MoLa$_{6}$O$_{12}$ (space group R$\bar{3}$) / DFT-HSE06 / computed smallest direct gap: 3.74 eV / computed E$_{g}$ (with SOC): 3.69 eV
GdSI (space group Pmmn) / r2SCAN+rVV10 / degree of cancellation of the positive thermal expansivity contribution by negative-γ phonon modes at room temperature (r2SCAN meta-GGA): 1 % / lowest principal thermal expansivity at room temperature from r²SCAN: 0.2 ppm/K / highest linear thermal expansivity over all directions at room temperature from r2SCAN: 55.1 ppm/K
orthorhombic HfCaO$_{3}$, (121) face / r2SCAN+rVV10 / γ$_{surf}$: 1.68 J/m^2
TcCd7As16 (space group I222) / r2SCAN+rVV10 / bulk modulus B: 48 GPa
Ba2Y2O5 (space group C2/m) / DFT-r2SCAN / degree of elongation of the equilibrium particle shape: 1.07 / flatness of the Wulff polyhedron: 1.41 / fractional area of the dominant set of symmetry-equivalent faces on the Wulff polyhedron: 28 % / Wulff-averaged surface energy: 0.74 J/m^2 / ΔE$_{f}$ (5 nm particle): -3.238 eV atom⁻¹ / equilibrium morphology sphericity: 0.89
Ni$_{2}$ZrHf (space group Amm2) / r2SCAN, from the Fermi surface / average Drude plasma frequency: 3.72 eV
Zn4FeAlO7 (space group P2/m) / r2SCAN+U / net magnetic moment μ: 0.00 μB per atom
Ir$_{4}$Ru (space group I4/m) / DFT-r2SCAN / degree of elongation of the equilibrium particle shape: 1 / flatness of the Wulff polyhedron: 1 / Wulff-averaged surface energy: 2.75 J/m^2 / ΔE$_{f}$ (5 nm particle): 0.286 eV atom⁻¹ / equilibrium morphology sphericity: 0.91